Calculated properties

Crystal & Symmetry & Method & DOS within ~0.2 eV of E$_{F}$ [states/eV per atom] \\
\hline
SrFe$_{2}$S$_{6}$ & P$\bar{3}$1m, trigonal & rev-vdW-DF2 & 0.460 \\